First-principles data

amorphous ZrO2 capacitor with TiN(001) electrodes and 5.2 excess O atoms per nm², Zr atom (bonded to 7 O at 2.07 to 2.32 Å; 3.7 Å into the amorphous ZrO2 from the electrode's outer plane) in a stack by r²SCAN ΔSCF (remark: atoms' shifts narrowly missed their lab check; one small model of the interface; the oxide's binding energies are probably too high) => Zr 3d binding-energy shift from gaseous ZrF4 (Fermi-level reference for the solid, vacuum-level reference for the gas) -9.17 eV
o-phase Hf0.5Zr0.5O2 MIM stack with TiN(111) as both electrodes, Zr atom (bonded to 4 O at 2.19 to 2.31 Å and 1 Ti at 2.97 Å; 2.5 Å into the orthorhombic Hf0.5Zr0.5O2 from the electrode's outer plane that the polarization points towards) in a stack by LAK ΔSCF on r²SCAN geometries (remark: atoms' shifts narrowly missed their lab check; one small model of the interface; the stack's own moments are left out; a final state screened by an electron from the metal, up to 1 eV under the poorly screened one; the oxide's binding energies are probably too high) => Zr 3d binding-energy shift from gaseous ZrF4 (Fermi-level reference for the solid, vacuum-level reference for the gas) -11.38 eV